formula, system, functional, remark, "surface stress σs parallel to the 6.08 Å side of the cell (+ tensile, − compressive) [N/m]", surface stress perpendicular to the 6.08 Å cell edge (tensile positive) [N/m], absolute value of the shear surface stress τxy with x parallel to the 6.08 Å lattice vector [N/m]
"β-Ga₂O₃(100) slab in vacuum (6 cation layers, bulk space group C2/m)", "planes indexed in a 12.2 × 3.0 × 5.8 Å lattice, (2×1) surface mesh, loading of 1 H₂O/35 Å² on each face", r2SCAN+rVV10, not checked against measurements, 2.27, 1.76, 0.00